Calculated properties

Formula & Case & Theory & Remark & Result \\
\hline
interstitial H near the interface of amorphous La2O3 on amorphous HfO2 & 6.3 Å into the amorphous La2O3 from interface 2, bonded to 1 O at charge +1, bonded to 4 La at charge -1 & TASK & one site in one model; its depth differs with its charge; the same calculation in HSE06 missed its lab check & transition level above valence band of amorphous La2O3 (+1/-1) 2.44 eV \\
V_O–H complex near the a-La₂O₃/a-SiO₂ interface & distance from interface 1 into the amorphous La₂O₃: 0.5 Å & HSE06 & one site in one model; the passivant doesn't stay bonded at the defect; a nearby site is lower; a lower state of another sort isn't counted; includes a wider rearrangement of the stack; an unsure charge correction; this method missed its lab check & transition level above valence band of amorphous La2O3 (+3/+1) 1.66 eV \\